Calculated properties

Task: estimate the transition-state theory on rev-vdW-DF2//r2SCAN+rVV10 result for the reaction CoCp(CO)2 → Co(C5H5)(CO)* + CO* (CoCp(CO)2 = dicarbonyl(cyclopentadienyl)cobalt) at a full inhibitor layer of bis(dimethylamino)dimethylsilane (bound by SiMe2(NMe2)2 → SiC6H17N2* + ½ H2; 1.9 per nm²), less one molecule per cell, on clean (0001) surface of ruthenium (A = 1.57 nm², P = 10 Pa) (remark: not checked against measurements; from a constrained structure, not a true saddle; with estimated vibrations).
Answer: activation energy for reaction out of the adsorbed state from the Arrhenius equation at 250 °C 0.13 eV, log k (base 10, k in s⁻¹) for the surface reaction from the adsorbed state at 250 °C 11.8, log10 of the reverse rate constant in s⁻¹ at 250 °C 7.5 and log10 of forward reaction events per site per second at 250 °C, disregarding the reverse reaction 4.2

Task: estimate the ωB97M-V/SMD//B3LYP-D4 result for the second transition state in the aqueous cleavage of the Si-N bond of Si(NHSiH3)2(OH)-NHSiH3 (a cluster model of silicon nitride) by water (helped by HF) (3 further explicit waters, etchant at 1 mol/L, associative path; at this point: Si-N breaks and H transfer).
Answer: Wiberg bond order between the central Si and the leaving N 0.22, IAO net charge q(Si) of the central atom 1.79 e and leaving-nitrogen IAO charge -0.97 e

Q: What does HISS give for vacant O site near the boundary between non-crystalline HfO₂ and non-crystalline InGaZn₄O₇ (6.6 Å from interface 2 in a-InGaZn₄O₇, coordinated by 1 Ga, 1 In and 2 Zn) (remark: one site in one model; the glass itself may hold the carrier; a lower structure may be missing; the same calculation in HSE06 missed its lab check)?
A: The (+2/0) charge transition level above the VBM of amorphous InGaZn₄O₇ is 3.19 eV.

Q: What does rev-vdW-DF2 give for the reaction Rh(acac)(CO)2* + O* → Rh(CO)2* + CH3C(O)2CHC(CH3)O* on Rh(111) precovered with 7.6 O per nm² (1.57 nm² cell, acac: acetylacetonate) (remark: this method missed its lab check on clean surfaces' barriers; the layer rearranges into a higher form than its reference, and a lower one may exist; the search may have missed a lower arrangement of the layer; the barrier may be too low, as DFT didn't follow the whole path; DFT didn't follow the whole path)?
A: The reaction barrier referenced to the separately adsorbed reactants is 2.09 eV.

Q: What does r2SCAN give for InAs:Ge (F-43m, N_Ge = 5.6×10²⁰ cm⁻³, 3.12% of As sites) (periodic impurity array (q = 0), undoped r2SCAN+rVV10 latt. params., w/o SOC) (remark: not checked against measurements)?
A: The valence band maximum relative to the Fermi level in the undoped crystal with the same hole density and a uniform neutralising background is 0.181 eV.

Task: estimate the rev-vdW-DF2//r2SCAN+rVV10 result for the reaction [CH3S]* + HfCl4 → Cl* + [CH3S]HfCl3 at a full inhibitor layer of methanethiol (bound by MeSH → CH3S* + ½ H2; 8.1 per nm²), less one molecule per cell, on clean (110) surface of tungsten (lateral cell area: 1.48 nm²) (remark: not checked against measurements; the reference layer relaxed to a lower form).
Answer: ΔE_r for non-interacting reactants going to non-interacting products 1.01 eV

Q: What does r2SCAN + Boltzmann transport with a constant mean free path give for Ga₉Pt₂Y₃ (Immm, #71) (structure optimized with r2SCAN, axes chosen so that c > b > a) (remark: not checked against measurements)?
A: The orbital magnetoresistance with the field perpendicular to the current (three-axis average, field × mean free path = 100 T nm) is 2.0 %, the orbital magnetoresistance with the field perpendicular to the current (three-axis average, field × mean free path = 1000 T nm) is 50 %, the orbital LMR at B × MFP = 100 T nm (mean of three axes) is 0.95 % and the orbital LMR at B × MFP = 1000 T nm (mean of three axes) is 17 %.

Task: estimate the RPBE result for a supported Co_5 cluster on bare TaC(100) (most stable cluster geometry obtained, surface reaction not included) (remark: the same calculation in r2SCAN+rVV10 missed its lab check; a larger cell may hold a lower, longer shape).
Answer: E_b/n relative to isolated adatoms (positive = attractive) 0.90 eV, energy cost of splitting off one atom as an isolated adatom 1.20 eV, energy per metal atom referenced to the bulk phase of the metal 0.79 eV, mean adsorption energy per atom relative to free atoms (positive = exothermic) 3.56 eV and fragmentation energy into adsorbed clusters of 3 and 2 atoms 1.29 eV

Task: estimate the r2SCAN result for the point defect Hᵢ in HfSiO₄ (I4₁/amd, #141) (net charge +1 e).
Answer: net Bader charge of one oxygen atom located 1.0 Å from the centre of the defect -1.47 e, net Bader charge of one oxygen atom located 1.9 Å from the centre of the defect -1.50 e, net Bader charge of one silicon atom located 2.2 Å from the centre of the defect 3.18 e, mean QTAIM charge q(O) of 2 atoms 2.3 Å from the centre of the defect -1.48 e, net Bader charge of one oxygen atom located 2.4 Å from the centre of the defect -1.48 e and net Bader charge of one oxygen atom located 2.5 Å from the centre of the defect -1.49 e

Q: What does PBEsol give for antipolar orthorhombic HfO₂ (space group Pbca) with substitutional silicon at 3.12% of cation sites and charge-uncompensated vacancies at 1.56% of O sites (cell and ions relaxed to zero stress, single Hf₃₁SiO₆₃ SQS cell) (remark: not checked against measurements)?
A: The minimum pseudocubic lattice parameter is 4.985 Å, the intermediate axis length of the pseudocubic unit cell is 5.056 Å and the longest cell edge in the pseudocubic setting is 5.222 Å.

Task: estimate the ωB97X-D3(BJ) result for gaseous Al(NH2)2⁺ (singlet, cation of: diamidoaluminium).
Answer: distance between the central Al atom and a coordinating N atom 1.713 Å and θ(N–Al–N) 180 deg

Q: What does harmonic transition-state theory on r2SCAN+rVV10//rev-vdW-DF2 give for the reaction SiCl2F* → SiClF* + Cl* on Si-terminated TaSi2(10-12) (remark: the same calculation in rev-vdW-DF2 missed its lab check on barriers)?
A: The log10 of the forward rate coefficient in s⁻¹ at 200 °C is 10.6, the log10 of the forward rate coefficient in s⁻¹ at 300 °C is 10.9, the log10 of the forward rate coefficient in s⁻¹ at 400 °C is 11.2 and the log10 of the reverse rate constant in s⁻¹ at 300 °C, per site at unit coverages is 8.8.

Task: estimate the r2SCAN ΔSCF result for an O atom (neighbours Ga at 1.85 Å (which has 4 O), Ga at 1.89 Å (4 O), Zn at 2.03 Å (4 O); 2.53 Å from the defect) at an O vacancy (charge +2; the missing O was bonded to 1 In, 1 Ga and 1 Zn; nearest metals Zn at 2.4 Å, In at 2.5 Å, Ga at 2.7 Å, Zn at 3.0 Å and In at 3.2 Å) in low-density a-InGaZnO₄ (ρ = 5.53 g/cm³) (remark: not checked against measurements; a learned potential made the glass; without the cell's charged background, about 0.2 eV higher per unit of positive charge).
Answer: oxygen 1s core-level binding energy minus its mean value in the film without defects 1.33 eV

Q: What does LC-ωPBE-D3(BJ)/SMD//B3LYP-D4 give for the aqueous cleavage of the Si-N bond of Si(NH2)2F-NHSiH3 (a cluster model of silicon nitride) by H2O2 (keeping its O-O bond) (3 further explicit waters, etchant at 1 mol/L, associative path) (remark: this method missed its lab check; the change with temperature is unreliable; probably overstates the barrier, as another protonated group would leave first; ωB97M-V's Si-N barriers are far below those from measured etch rates)?
A: The log10 of the reaction rate per bond in 1/s from the Eyring equation at 80 °C with 1 M etchant is 4.3.

Q: What does PBEsol give for the point defect W_{Si} in Ni₂Si (Pnma, #62) (remark: not checked against measurements)?
A: The relative formation energy of W (most stable site = 0) under extreme Ni-rich conditions, at which a native defect forms at no energy cost is 0.00 eV, the relative formation energy of W (most stable site = 0) under extreme Si-rich conditions, at which a native defect forms at no energy cost is 2.91 eV and the formation energy relative to the most stable W site, at the midpoint of the chemical potential range is 1.28 eV.

Task: estimate the RPBE + defect scattering theory result for the point defect W_{Si} in ZrSi₂ (Cmcm, #63) (Si site, Wyckoff 4c, nearest neighbor Si, d_NN = 2.60 Å) (remark: not checked against measurements).
Answer: direction-averaged residual resistivity per atomic percent in the dilute limit 123 μΩ cm per at.%